Calculated properties

Formula & Space group & Method & Compression modulus [GPa] \\
\hline
CsRu(CN)3 & R3m & r²SCAN+rVV10 & 87 \\
Co4Fe8Te3Se9 & Pm & r2SCAN & 18 \\
Sc-Mg-Al compound Sc3MgAl12 & Im-3m, no. 229 & r2SCAN & 89 \\
ruthenium silicide RuSi7 & R-3, no. 148 & r2SCAN & 133 \\